Calculated properties

Within r2SCAN, an O atom (bonded to 2 In and 2 Ga; 3.31 Å from the defect) at an O vacancy (charge 0; the missing O was bonded to 2 In and 1 Ga; nearest metals In at 1.6 Å, Ga at 1.8 Å, In at 2.7 Å, Ga at 3.0 Å and Ga at 3.3 Å) in amorphous In-Ga mixed oxide with a molar In-to-Ga ratio of 1:2 (remark: such values missed their lab check; a learned potential made the glass) is found to have a NQCC C_Q for ¹⁷O of 1.61 MHz and an electric field gradient asymmetry parameter of 0.64.
Within LAK on r2SCAN geometries, an O atom (bonded to 2 In and 2 Zn; 3.22 Å from the defect) at interstitial H (charge +1; as a hydroxyl; nearest metals Zn at 2.4 Å, In at 2.6 Å, Zn at 2.7 Å, In at 2.7 Å and In at 2.8 Å) in amorphous In-Zn mixed oxide with a molar In-to-Zn ratio of 5:1 (remark: such values missed their lab check; a learned potential made the glass) is found to have a NQCC C_Q for ¹⁷O of 2.72 MHz.
Within HSE06 on r2SCAN geometries, an O atom (bonded to 1 In, 1 Ga and 1 Zn; 3.21 Å from the defect) at an O vacancy with one H 3.4 Å away (charge -1; as H on metal; the missing O was bonded to 3 In and 1 Ga; the metals nearest to the vacant site are Ga at 1.5 Å, Zn at 1.9 Å, Ga at 2.2 Å, Zn at 3.2 Å and Ga at 3.3 Å) in glassy InGaZnO4 (remark: such values missed their lab check; a learned potential made the glass; metals trap two of the electrons, and in HSE06 such forms are almost never as stable as charge +1; the sign means little, as η is near 1) is found to have a NQCC C_Q for ¹⁷O of -5.63 MHz.
Within HSE06 on r2SCAN geometries, an O atom (bonded to 1 In and 3 Zn; 2.70 Å from the defect) at an O vacancy holding one H (charge -1; as H on metal; the missing O was bonded to 3 In and 1 Zn; nearest metals In at 2.1 Å, Zn at 2.3 Å, In at 2.4 Å, In at 2.4 Å and In at 3.1 Å) in a-In–Ga–Zn–O with cation ratio In:Ga:Zn = 1:3:6 (remark: such values missed their lab check; a learned potential made the glass; it may ionize in a larger cell; metals trap two of the electrons, and in HSE06 such forms are almost never as stable as charge +1) is found to have a NQCC C_Q for ¹⁷O of -2.65 MHz.
Within HSE06 on r2SCAN geometries, an O atom (bonded to 3 Ga; 2.69 Å from the defect) at an O vacancy (charge +2; the missing O was bonded to 3 Ga; nearest metals Ga at 2.1 Å, Ga at 2.1 Å, Ga at 2.6 Å, Ga at 2.8 Å and Zn at 2.9 Å) in amorphous Ga-Zn mixed oxide with a molar Ga-to-Zn ratio of 2:1 (remark: such values missed their lab check; a learned potential made the glass) is found to have a NQCC C_Q for ¹⁷O of 6.49 MHz.
An O atom (bonded to 1 In and 2 Ga; 2.72 Å from the defect) at an O vacancy holding one H (charge -1; as H on metal; the missing O was bonded to 1 In and 2 Ga; nearest metals Ga at 1.8 Å, Ga at 2.0 Å, In at 2.5 Å, Zn at 3.3 Å and Ga at 3.4 Å) in amorphous In-Ga-Zn oxide (In:Ga:Zn = 1:4:1) was studied in r2SCAN (remark: such values missed their lab check; a learned potential made the glass; it may ionize in a larger cell; metals trap two of the electrons, and in HSE06 such forms are almost never as stable as charge +1), where its NQCC C_Q for ¹⁷O equals 5.14 MHz and its electric field gradient asymmetry parameter equals 0.31.
An O atom (bonded to 2 In and 1 Ga; 2.93 Å from the defect) at an O vacancy holding one H (charge -1; as H on metal; the missing O was bonded to 1 In, 1 Ga and 1 Zn; nearest metals In at 1.7 Å, Ga at 1.8 Å, Ga at 2.7 Å, Ga at 3.1 Å and In at 3.7 Å) in a-In–Ga–Zn–O with cation ratio In:Ga:Zn = 3:2:1 was studied in LAK on r2SCAN geometries (remark: such values missed their lab check; a learned potential made the glass; metals trap two of the electrons, and in HSE06 such forms are almost never as stable as charge +1; includes a lasting rearrangement of the glass), where its NQCC C_Q for ¹⁷O equals 3.88 MHz.
Within LAK on r2SCAN geometries, an O atom (bonded to 2 Ga and 1 Zn at 1.86 to 1.97 Å) in amorphous Ga-Zn oxide (Ga:Zn = 1:1) (defect-free, quenched sample 8) (remark: such values missed their lab check; a learned potential made the glass) is found to have a NQCC C_Q for ¹⁷O of 5.13 MHz.
An O atom (bonded to 2 In and 1 Ga; 3.66 Å from the defect) at an O vacancy (charge +2; the missing O was bonded to 2 In and 1 Ga; nearest metals Ga at 2.1 Å, In at 2.2 Å, In at 2.3 Å, In at 3.1 Å and Zn at 3.4 Å) in a-In–Ga–Zn–O with cation ratio In:Ga:Zn = 3:1:1 was studied in r2SCAN (remark: such values missed their lab check; a learned potential made the glass), where its NQCC C_Q for ¹⁷O equals 6.30 MHz and its electric field gradient asymmetry parameter equals 0.59.
An O atom (bonded to 2 In and 2 Ga at 1.84 to 2.31 Å) in amorphous In-Ga mixed oxide with a molar In-to-Ga ratio of 2:1 (defect-free, melt-quenched sample 8) was studied in r2SCAN with semicore states (remark: such values missed their lab check; a learned potential made the glass), where its NQCC C_Q for ¹⁷O equals -1.59 MHz.
Within r2SCAN, an O atom (bonded to 1 Ga and 2 Zn; 3.96 Å from the defect) at interstitial H (charge -1; as a hydroxyl; nearest metals Zn at 2.2 Å, Zn at 2.4 Å, Zn at 2.4 Å, Zn at 2.5 Å and Zn at 2.6 Å) in amorphous Ga-Zn oxide (Ga:Zn = 1:2) (remark: such values missed their lab check; a learned potential made the glass; metals trap two of the electrons, and in HSE06 such forms are almost never as stable as charge +1; includes a lasting rearrangement of the glass) is found to have a NQCC C_Q for ¹⁷O of 4.17 MHz and an electric field gradient asymmetry parameter of 0.56.
Within HSE06 on r2SCAN geometries, an O atom (bonded to 3 In and 1 Zn; 3.39 Å from the defect) at an O vacancy (charge 0; the missing O was bonded to 1 In and 3 Zn; nearest metals In at 2.1 Å, Zn at 2.2 Å, Zn at 2.5 Å, Zn at 2.7 Å and Zn at 3.1 Å) in amorphous In-Zn oxide (In:Zn = 1:5) (remark: such values missed their lab check; a learned potential made the glass; it may ionize in a larger cell; the sign means little, as η is near 1) is found to have a NQCC C_Q for ¹⁷O of -2.63 MHz.
An O atom (bonded to 1 In, 1 Ga and 2 Zn; 3.25 Å from the defect) at an O vacancy (charge +2; the missing O was bonded to 1 In, 1 Ga and 2 Zn; nearest metals Zn at 2.1 Å, Zn at 2.3 Å, Ga at 2.3 Å, In at 2.6 Å and Ga at 2.9 Å) in amorphous In-Ga-Zn oxide (In:Ga:Zn = 1:1:4) was studied in r2SCAN (remark: such values missed their lab check; a learned potential made the glass), where its NQCC C_Q for ¹⁷O equals 0.50 MHz and its electric field gradient asymmetry parameter equals 0.23.
An O atom (bonded to 4 In; 3.91 Å from the defect) at an O vacancy (charge 0; the missing O was bonded to 1 In and 2 Zn; nearest metals Zn at 1.7 Å, In at 1.8 Å, Zn at 2.4 Å, In at 3.5 Å and In at 3.5 Å) in amorphous In-Zn mixed oxide with a molar In-to-Zn ratio of 2:1 was studied in LAK on r2SCAN geometries (remark: such values missed their lab check; a learned potential made the glass; includes a lasting rearrangement of the glass; the sign means little, as η is near 1), where its NQCC C_Q for ¹⁷O equals 2.31 MHz.
An O atom (bonded to 1 In and 2 Ga; 3.87 Å from the defect) at interstitial H (charge -1; as H on metal; nearest metals Ga at 1.5 Å, Ga at 2.7 Å, Ga at 2.9 Å, In at 3.2 Å and Ga at 3.3 Å) in amorphous In-Ga mixed oxide with a molar In-to-Ga ratio of 1:5 was studied in LAK on r2SCAN geometries (remark: such values missed their lab check; a learned potential made the glass; usually not the lowest form at this charge; includes a lasting rearrangement of the glass), where its NQCC C_Q for ¹⁷O equals 4.77 MHz.
Within LAK on r2SCAN geometries, an O atom (bonded to 1 Ga and 3 Zn; 3.19 Å from the defect) at an O vacancy holding one H (charge -1; as H on metal; the missing O was bonded to 1 Ga and 3 Zn; nearest metals Zn at 1.7 Å, Ga at 2.1 Å, Zn at 2.5 Å, Zn at 2.8 Å and In at 2.8 Å) in amorphous In-Ga-Zn oxide (In:Ga:Zn = 2:1:2) (remark: such values missed their lab check; a learned potential made the glass; it may ionize in a larger cell; metals trap two of the electrons, and in HSE06 such forms are almost never as stable as charge +1) is found to have a NQCC C_Q for ¹⁷O of 3.88 MHz.